the gas-phase dissociative ionization e⁻ + MeN=CH2 → H2CN⁺ (rearranged) + CH3 + 2 e⁻, parent molecule: N-methylmethanimine
functional: ωB97M-V//ωB97X-D3(BJ)
reaction threshold energy from thermochemistry at 0 K: 10.46 eV

the gas-phase dissociative ionization e⁻ + Ga(OAc)2 → Ga(OAc)⁺ + OAc + 2 e⁻
functional: ωB97M-V//ωB97X-D3(BJ)
remark: not checked against measurements
reaction threshold energy from thermochemistry at 0 K: 11.28 eV

the gas-phase dissociative ionization e⁻ + S(OH)(OiPr) → S(OiPr) + OH⁺ + 2 e⁻
functional: B2GP-PLYP-D3(BJ)//ωB97X-D3(BJ)
remark: not checked against measurements
reaction threshold energy from thermochemistry at 0 K: 15.90 eV

the gas-phase dissociative ionization e⁻ + AuCl(NH3) → AuCl⁺ + NH3 + 2 e⁻
functional: ωB97M-V//ωB97X-D3(BJ)
remark: not checked against measurements
reaction threshold energy from thermochemistry at 0 K: 12.18 eV